Within DFT-r2SCAN, BaSn2SrZn2 (P-3m1) (-0.8% biaxial strain in the (0001) plane) is found to have a V/N of 29.6 Å³/atom.
ReTa8 (I4/mmm) was studied in SevenNet-l3i5 (machine-learned potential), where its V/N equals 17.9 Å³/atom.